Task: estimate the SevenNet-0 (machine-learned potential) result for the (001) surface plane of Mo1 Si6 W2 [Immm] (19.4 Å thick layer).
Answer: γ_surf 1.91 J/m^2